With EV93, we obtain for PbBiO2F (P21/m) (remark: doubtful) an electron effective mass of 0.64 mₑ.

Calculations on Mg<sub>3</sub>P<sub>2</sub> (trimagnesium diphosphide) (P-3m1) with BEEF-vdW yield an electron effective mass of 0.35 mₑ.

Calculations on SrAg<sub>2</sub>Se<sub>2</sub> (P-3m1) with DFT (LDA) yield an electron effective mass of 0.07 mₑ.

With mBEEF, we obtain for CsTl<sub>2</sub>NbTe<sub>4</sub> (I-42m) (remark: doubtful) an electron effective mass of 1.25 mₑ.

Calculations on Sb2Te2Se (P21/m) with r²SCAN+D3(BJ) yield an electron effective mass of 0.19 mₑ.

Calculations on SrBaNBr (R-3m) with r²SCAN+D3(BJ) yield an electron effective mass of 0.57 mₑ.

With rVV10, we obtain for Ir<sub>4</sub>S<sub>3</sub>OCl<sub>4</sub> (P3m1) (remark: doubtful) an electron effective mass of 1.26 mₑ.

Calculations on Sr<sub>2</sub>ZnO<sub>3</sub> (Immm) with DFT-PBEsol yield an electron effective mass of 0.33 mₑ.